Computed values

crystal  system  theory  B-Cl distance [Å]  B-N distance [Å]  Cl-B-N angle [degrees]
gaseous BCl(NMe3)⁺  doublet, cation of: chloro(trimethylamine)boron  ωB97X-D3(BJ)  1.685  1.533  124